Computed values

compound  system  functional  ¹⁴N HFC principal value A$_{ii}$ (lowest in magnitude) [MHz]  intermediate-magnitude principal value of the ¹⁴N hyperfine tensor [MHz]  largest-magnitude principal component of the nitrogen-14 hyperfine interaction [MHz]  part of the ¹⁴N hyperfine constant a$_{iso}$ due to core-electron spin polarization [MHz]
AlN  O–Zn defect pair (ON–ZnAl), charge +1, spin 1/2, about Cs symmetry, nucleus: N with 3 Al at 1.91 Å and 1 Zn at 2.13 Å, with the most spin  DFT-HSE06  -11.4  -11.5  65.6  -25.6